Calculated properties

- oxygen vacancy near the a-SiO2/a-InGaZnO4 interface, 2.2 Å from interface 1 in a-InGaZnO4, coordinated by 1 Ga, 1 In and 1 Zn: HISS (remark: one site in one model; one charge is only metastable; the glass itself may hold the carrier; a lower structure may be missing; the same calculation in HSE06 missed its lab check) transition level above valence band of amorphous InGaZnO4 (+2/+1) 3.95 eV
- substitutional Sn on an Ga site with added H near the amorphous Al2O3/amorphous InGaZnO4 interface, 0.6 Å from interface 1 on the amorphous InGaZnO4 side: TASK (remark: one site in one model; the glass itself may hold the carrier; includes a wider rearrangement of the stack; the same calculation in HSE06 missed its lab check) transition level above valence band of amorphous InGaZnO4 (+2/0) 1.83 eV